{"formula": "hydroxyl-covered monoclinic ZrO2(-111) with a bridging OH density of 4.5 × 10¹⁴ cm⁻²", "case": "surface Zr atom (bonded to 6 O and H; 1.3 Å below the adsorbate-free surface's top heavy atom) beside intact adsorbed SiH2Cl2, coverage 0.75 × 10¹⁴ cm⁻²", "xc": "HSE06 ΔSCF on r2SCAN+rVV10 geometries", "remark": "its lab check passed, but had no case like this; its calibration, in a metal, may not carry over; at best metastable, as a reacted form is lower; a bond of the surface opens; less sure for a transition metal in a compound", "binding energy Eb of the zirconium 3d5/2 level with respect to the vacuum level of the surface without adsorbates (calibrated to one measured line) [eV]": 186.41}
{"formula": "surface-hydroxylated (0001) α-Al2O3 (areal density of bridging OH = 15.3 nm⁻²)", "case": "Zr atom (in ClZr; bonded to Cl, and to 3 O of the surface) of the adsorbed product of the step O-H* + (O)2ZrCl2* → (O)3ZrCl* + HCl (earlier: ZrCl4 binds at O-H and loses Cl as HCl, then the grafted group loses Cl as HCl to another O-H), coverage 0.73 × 10¹⁴ cm⁻²", "xc": "PBEsol ΔSCF on r2SCAN+rVV10 geometries", "remark": "its lab check passed, but had no case like this; its calibration, in a metal, may not carry over; the product may have lower forms; less sure for a transition metal in a compound", "binding energy Eb of the zirconium 3d5/2 level with respect to the vacuum level of the surface without adsorbates (calibrated to one measured line) [eV]": 185.13}